* AlH2Cl(ads) → AlHCl(ads) + H(ads) on Al-terminated NiAl(100): rev-vdW-DF2 TS Al···H distance (bond cleavage) 2.83 Å, magnitude of the imaginary frequency at the transition state in the rigid-slab approximation 451 cm-1, net Bader charge of the adsorbate at the transition state -1.24 e, zero-point energy contribution to the forward activation barrier -0.06 eV